Computed values

According to OFR2, RhCu5 (space group Cmmm) has a density of states within about 0.2 eV of the Fermi energy of 0.473 states/eV per atom.

According to HSE06+D3(BJ), La₂YCl₃ (space group No. 12) has a cell volume per atom of 28.7 Å3/atom.